Calculated properties

Formula  Symmetry  Case  Method  Result
alpha-ThCl4  -  (100) face, 9.7 Å thick  HISS  computed lowest direct band-gap energy E_dir 6.382 eV
Co5NiCu  R3m  (11-20) face, 6.1 Å thick  DFT-r2SCAN  computed band-gap energy 0.00 eV